Computed values

formula; functional; remark; Ru-Cl bond length to the leaving ligand in the reactant [angstrom]; total WMBO to the leaving ligand; relaxed bond stiffness (inverse compliance) of the bond being cleaved [N/m]; Bader fragment charge of the leaving ligand before dissociation [e]; electronic dissociation energy with fragments kept at their geometries in the reactant [kJ mol⁻¹]
the gas-phase reaction RuCl2 → RuCl + Cl; PBE0-D3(BJ); spin-orbit coupling is treated only roughly; 2.234; 0.81; 242; -0.53; 411